CeIrSn3 in I4mm by PBEsol → density 9.404 g cm⁻³, mean nearest-neighbour distance 2.722 Å, unit-cell edge length a 4.731 Å, lattice parameter c 10.86 Å, mean first-shell distance at the Sn site 2.770 Å